Simulation summary

1. amorphous In-Zn-O with In:Zn = 1:1, O atom (bonded to 3 In and 1 Zn; 3.21 Å from the defect) at an O vacancy (charge +2; the missing O was bonded to 4 In; nearest metals In at 2.1 Å, In at 2.3 Å, In at 2.3 Å, In at 2.6 Å and Zn at 3.0 Å): r²SCAN (remark: not checked against measurements; a learned potential made the glass; without the cell's charged background, about 0.2 eV higher per unit of positive charge; with the core hole its sign may differ) initial-state oxygen 1s core-electron binding energy minus its mean value in the film without defects 0.19 eV, initial-state oxygen 1s core-electron binding energy minus that of the same atom without the defect -0.30 eV
2. a-HfO2 with a surface OH coverage of 6.7 per nm², reaction O-[C3H9Si]* + Ru(EtCp)2 → O-Ru(EtCp)* + [C3H9Si]EtCp (Ru(EtCp)2 = bis(ethylcyclopentadienyl)ruthenium) at a full inhibitor layer of (dimethylamino)trimethylsilane (bound by SiMe3(NMe2) + H* → SiC3H9* + C2H7N; 2.5 per nm²), less one molecule per cell,, 1.19 nm² supercell, gas pressure 10 Pa: transition-state theory on HSE06-D3(BJ)//r²SCAN+rVV10 (remark: not checked against measurements; a higher saddle may lie on the way; an unconfirmed saddle; one patch of a glass that a learned potential made; with estimated vibrations) base-10 logarithm of the per-site net rate in s⁻¹ at 150 °C, assuming no competing reactions -44.9, base-10 logarithm of the per-site net rate in s⁻¹ at 250 °C, assuming no competing reactions -36.6, base-10 logarithm of the per-site net rate in s⁻¹ at 350 °C, assuming no competing reactions -31.0